When a V(Sc)^{×} center in YScInAl (F-43m) (supercell size: 32 atoms, reference: pure elements) is calculated with r2SCAN+D3(BJ)-ATM+SOC (remark: doubtful: it includes the strain energy of another functional's geometry), the formation energy is 1.66 eV.
We ran r2SCAN+rVV10 on a Te(Mo)^{×} center (site 3 of 3) in TaMo3Se4Te4 (Cm) (supercell size: 24 atoms, reference: pure elements) and found that its formation energy is 3.55 eV.
We ran vdW-DF-cx on a V(Ta)^{×} center in TaCu3Zn2 (P4/mmm) (supercell size: 24 atoms, reference: pure elements) (remark: doubtful: it includes the strain energy of another functional's geometry) and found that its formation energy is 2.58 eV.
We ran r2SCAN on a V(Cr)^{×} center in CrNi3 (P63/mmc) (24-atom cell, Ni-rich growth conditions) and found that its formation energy is 1.89 eV.
When a Ge(Ga)^{×} center (site 3 of 3) in Ba2ZnGa4Ge3 (P-4m2) (supercell size: 30 atoms, reference: pure elements) is calculated with PBEsol, the formation energy is 0.21 eV.
We ran MACE-MPA-0 (machine-learned potential) on a v(Mo)^{×} center (site 1 of 3) in Mo3VS5Se3 (Pm) (supercell size: 24 atoms, reference: pure elements) (remark: doubtful: it includes the strain energy of another functional's geometry) and found that its formation energy is 4.51 eV.
We ran PBEsol on a Ga(i)^{×} center in Ga6As5Sb (Pmm2) (supercell size: 24 atoms, reference: pure elements) (remark: doubtful) and found that its formation energy is 2.04 eV.
We ran r2SCAN on a P(Sb)^{×} center (site 3 of 4) in InGa4PSb4 (R3m) (supercell size: 30 atoms, reference: pure elements) and found that its formation energy is -0.20 eV.
When a neutral Cu vacancy in H6Cu3NiO6Cl2 (R-3m) (36-atom cell, from the pure elements) is calculated with r2SCAN, the formation energy is 2.82 eV.
We ran r2SCAN on a V(Mg)^{×} center in RbNaMg2Bi2 (P4mm) (supercell size: 24 atoms, reference: pure elements) and found that its formation energy is 2.15 eV.
When a V(Ge)^{×} center (site 1 of 6) in Sn4Ge3 (P1) (28-atom cell, Sn-rich growth conditions) is calculated with PET-OMat-S (machine-learned potential) (remark: doubtful: a label or description may not fit the structure that was computed), the formation energy is 1.07 eV.
When a V(La)^{×} center in La2CoCrO6 (R-3) (supercell size: 40 atoms, reference: pure elements) is calculated with r2SCAN (remark: doubtful: it includes the strain energy of another functional's geometry), the formation energy is 8.40 eV.